Calculated properties

uncovered (-111) face of HfO<sub>2</sub> in the monoclinic phase, one impact of a neutral 50 eV Ar atom, incident along the normal, aimed at a point 0.1 Å from the middle of the widest gap between the top atoms, on a line that passes 0.30 Å from O 2.0 Å below the top and 1.78 Å from Hf 1.5 Å below the top, slab at 0 K, at the moment of the greatest force on the projectile
functional: r2SCAN molecular dynamics
remark: one trajectory, not a mean
net force on the projectile: 36.1 eV/Å
distance from the impinging particle to its closest oxygen neighbor: 1.42 Å
projectile position along the inward surface normal, with the highest host atom as zero: 0.91 Å
E<sub>kin</sub>,proj: 20.81 eV

Cl-passivated 2×1 Si(100) surface with each dimer atom capped by a single Cl, one impact of a neutral 50 eV Ar atom, incident at 55° from the normal, on a line that passes 1.76 Å from Cl 1.9 Å above the top and 0.50 Å from Cl 1.9 Å above the top, slab at 0 K, at the moment of the greatest force on the projectile
functional: r2SCAN molecular dynamics
remark: one trajectory, not a mean
net force on the projectile: 53.1 eV/Å
distance from the impinging particle to its closest chlorine neighbor: 1.43 Å
projectile position along the inward surface normal, with the highest host atom as zero: -2.76 Å
E<sub>kin</sub>,proj: 15.08 eV

clean Pt(111), one impact of a neutral 6.8 eV Xe atom, incident axis tilted 45° from the surface normal, two top-layer Pt atoms 1.61 and 1.20 Å off axis, slab T = 0 K, at the time step of largest force on the projectile
functional: r2SCAN molecular dynamics
remark: one trajectory, not a mean
net force on the projectile: 6.4 eV/Å
distance from the impinging particle to its closest platinum neighbor: 2.31 Å
projectile position along the inward surface normal, with the highest host atom as zero: -2.08 Å
E<sub>kin</sub>,proj: 4.95 eV

monolayer of MoS2, one impact of a neutral 5 eV Cl atom, incident along the normal, on a line that passes 1.44 Å from S at the top and 1.89 Å from S at the top, slab at 0 K, at the moment of the greatest force on the projectile
functional: r2SCAN molecular dynamics
remark: one trajectory, not a mean
net force on the projectile: 10.7 eV/Å
distance from the impinging particle to its closest sulfur neighbor: 1.79 Å
projectile position along the inward surface normal, with the highest host atom as zero: -1.06 Å
E<sub>kin</sub>,proj: 0.48 eV

clean W(100), one impact of a neutral 8 eV He atom, incident along the normal, on a line that passes 1.36 Å from W at the top and 1.23 Å from W 1.5 Å below the top, slab at 0 K, at the moment of the greatest force on the projectile
functional: r2SCAN molecular dynamics
remark: one trajectory, not a mean
net force on the projectile: 11.9 eV/Å
distance from the impinging particle to its closest tungsten neighbor: 1.43 Å
projectile position along the inward surface normal, with the highest host atom as zero: 0.14 Å
E<sub>kin</sub>,proj: 1.07 eV

bare Cu(111), one impact of a neutral 5 eV H atom, incident along the normal, on a line that passes 0.71 Å from Cu at the top and 1.90 Å from Cu at the top, slab at 0 K, at the moment of the greatest force on the projectile
functional: r2SCAN molecular dynamics
remark: one trajectory, not a mean; leaves out the loss to the electrons, which may be larger
net force on the projectile: 23.0 eV/Å
distance from the impinging particle to its closest copper neighbor: 1.01 Å
projectile position along the inward surface normal, with the highest host atom as zero: -0.63 Å

Si<sub>0.5</sub>Ge<sub>0.5</sub>(100)-(2×1):Cl surface with one Cl bonded to each dimer atom, one impact of a neutral 25 eV Ar atom, incident along the normal, aimed at a point 0.1 Å from the highest atom, which is Cl, on a line that passes 0.10 Å from Cl 2.0 Å above the top and 0.75 Å from Ge at the top, slab at 0 K, at the moment of the greatest force on the projectile
functional: r2SCAN molecular dynamics
remark: one trajectory, not a mean
net force on the projectile: 36.7 eV/Å
distance from the impinging particle to its closest chlorine neighbor: 1.58 Å
projectile position along the inward surface normal, with the highest host atom as zero: -3.31 Å
E<sub>kin</sub>,proj: 3.97 eV